DFT results

- AsCo4Mn2Si(011) surface in P21/m: r²SCAN surface energy γ 0.97 J m-2
- LaHf4Mo2 in Pm: r²SCAN V/N 22.9 Å³ per atom